TiO(C2H6O2)(H2O)3²⁺ (aq), octahedral, singlet, ligand bound by 2 alcohol OH, protonated at coordinated alcohol O ×2; ligand, in any protonation state: ethylene glycol by B3LYP-D4/C-PCM with 12 explicit outer waters → mean bond length from Ti to the ligand's alcohol OH 2.312 Å, mean Ti=O distance 1.627 Å, mean Ti–O(H2O) bond length 2.053 Å, hydrogen-bond number N_HB (donor: solute, acceptor: outer waters) 8, number of H-bonds accepted from outer-shell waters 2